Calculated properties

According to PBEsol+D3(BJ), orthorhombic Li$_3$K$_2$CsSe$_3$O$_{12}$ (space group Imm2) (remark: doubtful: it includes the strain energy of another functional's geometry) has a CsLiSeO$_4$–KLiSeO$_4$ mixing energy (F-43m endmembers as reference) of -6.818 meV atom⁻¹.